Simulation summary

[r2SCAN] As-doped 3C-SiC (F-43m) with 6.25% of the Si sites substituted (3.0×10²¹ cm⁻³), host at its undoped r2SCAN lattice constants, with an ordered array of neutral impurities (remark: not checked against measurements): change in Fermi level penetration into the conduction band caused by the spin–orbit interaction (undoped host, rigid-band model, matched electron concentration) = 0.000 eV
[rev-vdW-DF2] surface reaction CCHCHC(CH)CHC(ads) + O(ads) → CCHCHC(C)CHC(ads) + OH(ads) on Rh(111) (remark: not checked against measurements): energy change of the surface reaction, each species adsorbed on its own = 0.14 eV
[PBEsol] a single Cu adatom on α-cristobalite SiO2(101) with 4.9 single silanols per nm², unreacted with the surface (remark: the same calculation in r2SCAN+rVV10 missed its lab check): E_bind vs. free atom (> 0 if bound) = 0.60 eV
[r2SCAN] Cl at the Σ5 (210)[001] symmetric tilt grain boundary in fcc Cu, substituting for Cu, 1.17 solute atoms per nm²: shortest Cl–Cu interatomic distance = 2.21 Å, Cl solute Bader net charge = -0.62 e, additional expansion perpendicular to the boundary plane vs. the clean boundary = 0.11 Å
[r2SCAN] amorphous 2:1:3 indium-gallium-zinc oxide, Zn atom (neighbours O at 1.89, 1.95, 2.05 and 2.13 Å; nearest metal Ga at 2.75 Å; 2.56 Å from the defect) at interstitial H (charge 0; as H on metal; nearest metals Zn at 1.8 Å, Zn at 1.9 Å, Zn at 2.6 Å, Ga at 2.6 Å and Zn at 3.0 Å) (remark: a learned potential made the glass; the structure isn't a minimum in HSE06; this form is never the stable one in HSE06): atomic s spin population ρs in the PAW sphere = -0.002 electrons, p component of the local spin magnetization in the PAW sphere = -0.002 electrons, on-site d spin population (PAW sphere) = 0.000 electrons
[r2SCAN] H_O in the TiN(001)/a-SiO2/TiN(001) stack with 1.7 excess O per nm², 2.0 Å from the terminating plane of the electrode at interface 1, local bonding 2 Si + 1 Ti, density per area 8.6×10¹³ cm⁻² (remark: one site in one model; another form of the defect shifts it differently; only its sign was checked against measurements): electron barrier shift (positive for an increase in effective work function) = 0.15 eV
[r2SCAN] gold in Fm-3m, slip by 1/6[11-2] on the (111) plane, ε⊥ = −3% (tension positive), energies as enthalpies at the resulting constant normal stress: modulus of the Burgers vector for this slip = 1.684 Å
[scalar-relativistic MP2] pair of neutral Mg and I atoms in vacuum, lowest-energy electronic solution found, classical scattering integral over the repulsive part of the pair potential, energy as ECM (remark: not checked against measurements): momentum-transport cross section for collisions at 100 eV = 3.98 Å², momentum-transport cross section for collisions at 300 eV = 2.33 Å², momentum-transport cross section for collisions at 1000 eV = 1.18 Å², momentum-transport cross section for collisions at 3000 eV = 0.551 Å²
[ωB97M-V//ωB97X-D3(BJ)] gas-phase ion-pair dissociation e⁻ + IrF3(NH2) → IrF2(NH2)⁺ + F⁻ + e⁻ (remark: not checked against measurements): 0 K thermochemical limit for the reaction = 9.27 eV
[r²SCAN+SOC] 4H-Ag in P63/mmc (remark: not checked against measurements): ballistic-limit conductance per cross-sectional area, current crossing the (0001) plane = 0.848 ×10¹⁵ S/m², ballistic-limit conductance per cross-sectional area, current crossing the (10-10) plane = 0.854 ×10¹⁵ S/m², ballistic-limit conductance per cross-sectional area, current crossing the (11-20) plane = 0.910 ×10¹⁵ S/m², ballistic-limit conductance per cross-sectional area, current crossing the (10-11) plane = 0.858 ×10¹⁵ S/m², orientation-averaged ballistic conductance per unit area = 0.870 ×10¹⁵ S/m²
[r²SCAN ΔSCF] low-density amorphous InGaZnO4 (4.75 g/cm³), nearest metal to an H on metal at an O vacancy holding one H (charge +1) (remark: not checked against measurements; a learned potential made the glass; without the cell's charged background, about 0.2 eV higher per unit of positive charge; some sites include a lasting rearrangement of the glass): mean shift in Ga 2p core-electron binding energy (ΔCEBE) across 12 sites where the atom is gallium, measured from that element's average in the defect-free film = 0.37 eV, lowest Ga 2p chemical shift from the mean gallium binding energy in the defect-free film (12 sites where the atom is gallium) = -0.10 eV, ΔBE(Ga 2p) relative to the Ga mean in the defect-free film (max of 12 Ga sites) = 0.93 eV, mean shift in In 3d core-electron binding energy (ΔCEBE) across 7 sites where the atom is indium, measured from that element's average in the defect-free film = 0.25 eV, lowest In 3d chemical shift from the mean indium binding energy in the defect-free film (7 sites where the atom is indium) = -0.06 eV, ΔBE(In 3d) relative to the In mean in the defect-free film (max of 7 In sites) = 0.51 eV
[r²SCAN on HSE06 geometries] bixbyite indium oxide in Ia-3, (Ga_{In}–V_{In}) defect complex, charge 0, spin 1/2, on the In site with 6 O at a mean 2.19 Å and the In site with 6 O at a mean 2.19 Å, about C1 symmetry, nucleus: O with 1 O at 1.31 Å and 2 In at 2.44 to 2.47 Å, 1.31 Å from the atom with the most spin (remark: in a test radical the isotropic part was over 25% off the all-electron value): ¹⁷O isotropic hyperfine coupling constant = -68.9 MHz, anisotropic ¹⁷O hyperfine coupling constant b (A∥ = a + 2b) = -79.4 MHz